DFT results

monoclinic RbLaCdO3 (P21/m, #11) | DFT (r2SCAN) | nearest-neighbour Cd–O distance: 2.08 Å | nearest-neighbour La–O distance: 2.38 Å | nearest-neighbour Rb–O distance: 2.76 Å
tetragonal MnRhSnO6 (P42nm, #102) | r2SCAN+U shifted to the HSE06 gap | index of refraction at 589 nm for light polarized perpendicular to the c-axis: 2.60 | refractive index at 589 nm for light polarized along c: 1.87
Fe2Ni3 (C2/m) | DFT (r2SCAN) | N(E_F): 0.66 per eV per atom
C17H13NO (P-1) | r2SCAN+rVV10 shifted to the HSE06 gap | direct optical absorption onset E_onset at 1 μm⁻¹: 3.04 eV | theoretical energy difference ΔE (absorption onset minus band gap): 0.12 eV | direct optical absorption onset E_onset at 10 μm⁻¹: 3.21 eV | direct optical absorption coefficient α at λ = 589 nm: 0.00 per μm | theoretical maximum power conversion efficiency of a 0.5 μm thick solar cell from direct absorption: 4.3 %
triclinic Sr2UVS6 (P-1, #2) | hybrid DFT (HSE06) | theoretical energy band gap: 1.55 eV
tetragonal ordered Sr0.2Ca0.8Zn (P4/mmm, #123) | DFT (r2SCAN) | average Sr Bader charge: 1.22 e | average Ca Bader charge: 1.29 e | average Zn Bader charge: -1.28 e
Ba3LaInSe6 (R-3c) | r2SCAN+rVV10 | Bader volume averaged over Ba sites: 27.4 Å^3 | Bader volume averaged over La sites: 23.1 Å^3 | Bader volume averaged over In sites: 16.4 Å^3 | Bader volume averaged over Se sites: 35.7 Å^3
monoclinic Mn13Fe3O32 (C2/m, #12) | r2SCAN+U | theoretical energy band gap: 1.82 eV
NdDy2In3Se6 (C2/m) | r2SCAN+rVV10 | formation energy per atom: -1.49 eV per atom
monoclinic BaLaCuTe3 (P21/m, #11) | r2SCAN+rVV10 | m*_DOS (electrons): 0.70 m_0 | CB effective density of states at 300 K: 1.5e+19 cm^-3 | energy separation between the two lowest conduction bands: 0.41 eV | effective mass (holes): 1.1 m_0 | effective hole mass for density of states calculations: 3.0 m_0 | effective valence band density of states (300 K): 1.3e+20 cm^-3
Tl3NpV2S6 (C2/m) | DFT (r2SCAN) | local magnetic moment on Np: 3.16 μB
monoclinic Cu2MnSnSeS3 (Cm, #8) | r2SCAN shifted to the HSE06 gap | n_∞: 2.85 | electronic dielectric constant: 8.12 | refractive index n (λ = 589 nm): 3.12 | Δn(λ → ∞): 0.137 | birefringence at 589 nm: 0.361 | direct optical absorption onset E_onset at 1 μm⁻¹: 1.26 eV
cubic UNpFeIr (F-43m, #216) | DFT (r2SCAN) | magnetic moment: 0.51 μB/atom
La2PtSn (Amm2) | DFT (r2SCAN) | L*: 75 | color coordinate a*: 4 | b*: 5 | CIELAB chroma C*: 6
rhombohedral Ca4Zn2Ga (R-3m, #166) | DFT (r2SCAN) | nearest-neighbour Ca–Zn distance: 3.14 Å | nearest-neighbour Ca–Ga distance: 3.16 Å
triclinic La6CoNiIn2 (P-1, #2) | DFT (r2SCAN) | resistivity × MFP, worst axis: 36.3 ×10⁻¹⁶ Ω m²
orthorhombic Mg2CoGa3 (Cmcm, #63) | DFT (r2SCAN) | average Mg Bader charge: 1.58 e | average Co Bader charge: -0.74 e | average Ga Bader charge: -0.81 e
rhombohedral Pt2AgSi4 (R-3m, #166) | DFT (r2SCAN) | ε_2^inter(0.5 eV): 33 | ε_2^inter(0.75 eV): 27 | ε_2^inter(1 eV): 20 | ε_2^inter(1.25 eV): 22 | ε_2^inter(1.5 eV): 20 | ε_2^inter(2 eV): 13
triclinic C8H9CoNO6 (P-1, #2) | r2SCAN+rVV10 | G: 12.4 GPa | E: 32.6 GPa | Poisson's ratio (μ): 0.31 | ρ: 2.01 g/cm³ | incompressibility K: 22.5 GPa | elastic anisotropy (universal index): 4.2
orthorhombic KCaAt3 (Cmcm, #63) | r2SCAN+rVV10 | theoretical energy band gap: 3.36 eV
monoclinic Mg2NiNb2O8 (C2/c, #15) | r2SCAN+U | theoretical change in the smallest direct energy gap per unit volumetric strain: 3.49 eV | d(log moment)/d(log volume): -0.03 | incompressibility K: 155 GPa
tetragonal CaMgIn (P4/nmm, #129) | DFT (r2SCAN) | unscreened free-carrier plasma energy ħω_p: 4.33 eV | minimum principal-axis bare plasma energy ħω_p,min: 1.97 eV | energy of the lowest-lying plasmon: 10.97 eV | −Re(ε)/Im(ε) at a wavelength of 633 nm: 0.67 | solar energy absorption of an opaque layer: 36 % | fraction of daylight transmitted by a 10-nm-thick film: 29 %
tetragonal MoRh6Ga (P4/mmm, #123) | DFT (r2SCAN) | stiffness matrix element C11: 473 GPa | stiffness matrix element C12: 117 GPa | stiffness matrix element C13: 198 GPa | stiffness matrix element C33: 416 GPa | stiffness matrix element C44: 186 GPa | stiffness matrix element C66: 75.3 GPa
cubic gadolinium oxyhydride (GdHO) (F-43m, #216) | DFT (r2SCAN) | stiffness matrix element C11: 229 GPa | stiffness matrix element C12: 77.1 GPa | stiffness matrix element C44: 73.3 GPa
monoclinic La3NiZn (C2/m, #12) | DFT (r2SCAN) | energy width ΔE of the hyperbolic window: 0.00 eV | average interband dielectric loss factor ε″ over the 800–2500 nm band: 50
monoclinic Ba2CePaN4 (P2/m, #10) | DFT (r2SCAN) | formation energy per atom: -1.42 eV per atom
triclinic FrCoF4 (P-1, #2) | r2SCAN+U | Bader volume averaged over Fr sites: 40.0 Å^3 | Bader volume averaged over Co sites: 7.3 Å^3 | Bader volume averaged over F sites: 15.5 Å^3
orthorhombic SrPd2Al10 (Cmcm, #63) | DFT (r2SCAN) | optical reflectivity R at 450 nm: 69 % | optical reflectivity R at 550 nm: 68 % | optical reflectivity R at 633 nm: 70 % | optical reflectivity R at 650 nm: 70 %
tetragonal Y2PdGa10 (I4/mmm, #139) | DFT (r2SCAN) | resistivity × MFP, worst axis: 67.0 ×10⁻¹⁶ Ω m²
cubic MnCo2As (Fm-3m, #225) | DFT (r2SCAN) (remark: metallic, and in good metals electrons carry most of the heat) | Pugh's ratio B/G: 2.45 | longitudinal elastic wave velocity (v_l): 5.91 km s⁻¹ | v_t: 3.04 km s⁻¹ | average speed of sound: 3.40 km s⁻¹ | T_D: 445 K | minimum lattice contribution to the thermal conductivity: 1.3 W/(m·K)
orthorhombic CsHgScSe3 (Cmcm, #63) | r2SCAN+rVV10 | formation energy per atom: -1.32 eV per atom
tetragonal Sc3Pd4Ga (P4/mmm, #123) | DFT (r2SCAN) | N(E_F): 0.54 per eV per atom